Computed values

When Y2ZrN3 (P-3m1) is calculated with r2SCAN, for the best-conducting or the mean polarisation, the ħω at interband Im ε = 1 (best-conducting or mean polarization) is 0.37 eV and the Epl of the lowest plasmon mode (best-conducting or average polarization) is 1.95 eV.
We ran optB86b-vdW on CsK8Br (I4/mmm) and found that its density is 1.32 g cm⁻³, its energy relative to competing phases is 30 meV per atom and its Fermi-level density of states is 0.69 per eV per atom.
We ran r2SCAN, for the best-conducting or the mean polarisation on RbIr2B2 (I4/mmm) and found that its Epl of the lowest plasmon mode (best-conducting or average polarization) is 1.10 eV.
When BPH₆ (R3) is calculated with r2SCAN+rVV10, the density is 1.05 g cm⁻³, the energy relative to competing phases is 36 meV per atom and the energy of cohesion is 3.08 eV per atom.
When cubic perovskite AuCsBr₃ is calculated with r2SCAN, for the best-conducting or the mean polarisation, the Epl of the lowest plasmon mode (best-conducting or average polarization) is 1.73 eV.
We ran r²SCAN on Al₃CdAs₃Se (R3m) and found that its magnetic moment per atom is 0.00 Bohr magnetons per atom.
We ran r²SCAN on RhFeLa₂O₆ (P2₁/c) and found that its magnetic moment per atom is 0.00 Bohr magnetons per atom.
We ran r²SCAN on Mn3CoNi2 (P-3m1) and found that its shear elastic modulus is 109 GPa and its Young's modulus is 270 GPa.